* tetragonal FeTe (space group P4/nmm), 2D sheet, 4-layer slab: PBE+D3(BJ) magnetic moment 1.0 μB/atom
* TaNbN2 (space group P-6m2), neutral Nb vacancy, 36-atom cell, from the pure elements: MACE-MPA-0 (machine-learned potential) formation energy 2.2 eV
* Bi2PCl2I (space group Pmn21): PBE+D3(BJ) electron effective mass 0.51 m_e
* InGaPAs (space group R3m), neutral arsenic antisite on the indium site (AsIn), periodic cell with 28 atoms: WC calculated gap between filled and empty levels 0.043 eV
* CaBGeP (space group P4/nmm), (100) surface, 4.0 Å film: LDA work function 4.1 eV
* SrCu₂O₃ (space group Pmmn), (100) slab, 6.0 Å thin film: PBE mean distance to the nearest neighbour 2.020 Å, distance between the film's outermost nuclei 4.106 Å, shortest distance between two atoms 1.872 Å
* cubic La₂O₃: SevenNet-0 (machine-learned potential) formation energy -3.5 eV/atom [experiment: La2O3 (P-3m1): formation enthalpy = -428.5 kcal/mol, or -3.716 eV/atom (298 K)]
* Ga2AlPAs2 (space group I-4m2), neutral Al-on-P antisite, under +2% of biaxial strain in the (001) plane (on the ordered crystal's own axes), 30-atom cell, from the pure elements: PET-OMat-S (machine-learned potential) formation energy 2.3 eV
* TiVSi₄ (space group Amm2), (010) slab, 3.5 Å thin film: PBE density of states within about 0.2 eV of the Fermi level 1.258 states/eV per atom
* PtSeTe (space group Cm): PBEsol lattice constant a 12.07 Å, lattice constant b 3.910 Å, lattice constant c 8.469 Å, density 10.03 g/cm³, mean distance to the nearest neighbour 2.585 Å, β of the conventional cell 93.04 °
* RuAl2 (space group I4/mmm), (100) surface, 9.5 Å film: PBEsol work function 4.4 eV
* thortveitite-type Sc₂Si₂O₇, antimony on the silicon site (SbSi), 1 out of 6: PBE lattice constant a 6.546 Å, lattice constant b 8.778 Å, lattice constant c 4.807 Å, mean distance from the doped site to its 4 nearest neighbours 1.979 Å, change in volume per atom 3.022 %
* Mo₂SiGe (space group P2₁), (100) slab, 14.8 Å thin film: PBE surface energy 1.8 J/m2
* Na₄Pd₃AuPb₄ (space group C222): PET-OMat-S (machine-learned potential) volume 24 Å³/atom
* CoP₃ (space group Im-3), neutral phosphorus antisite on the cobalt site (PCo), periodic cell with 32 atoms: PBEsol mean outward shift of the defect site's first shell of neighbours 0.140 Å, largest shift of a host atom 0.150 Å
* B2NP (space group R3m), (11-20) surface, 7.2 Å film: PBEsol surface energy 0.7 J/m2
* InGaN2 (space group P3m1), (11-20) surface, 10.1 Å film: PBEsol mean distance to the nearest neighbour 1.959 Å, distance between the film's outermost nuclei 8.755 Å, shortest distance between two atoms 1.851 Å
* BeSnAs₂ (space group R3m), (11-20) slab, 7.9 Å thin film: LDA electron affinity 4.8 eV
* Sn₂Si₃CGe₄ (space group Imm2), indium on the silicon site (InSi) (site 3 of 3), 1 out of 9: r²SCAN density of states within about 0.4 eV of the Fermi level 0.152 states/eV per atom
* Ba₂SrTi₃O₉ (space group P4mm), niobium on the titanium site (NbTi) (site 1 of 3), 1 out of 6: PBEsol lattice constant a 3.965 Å, lattice constant c 11.91 Å, mean distance from the doped site to its 6 nearest neighbours 1.987 Å, change in volume per atom 0.893 %
* L12 HfAl₃ (space group Pm-3m), (111) slab, 7.0 Å thin film: PBEsol mean distance to the nearest neighbour 2.819 Å, distance between the film's outermost nuclei 5.058 Å, shortest distance between two atoms 2.761 Å
* IrCo2Ni3Al6 (space group Fmmm), Rh substituting for Ni (8-fold site), 1 in 6: PBE density of states within about 0.4 eV of the Fermi level 0.523 states/eV per atom, spin polarisation near the Fermi level -0.91 %
* In₃P₂As (space group I4/mmm): optB88-vdW density of states within about 0.4 eV of the Fermi level 0.483 states/eV per atom
* Nb4C3N (space group Pm-3m): rVV10 calculated band gap 0.0 eV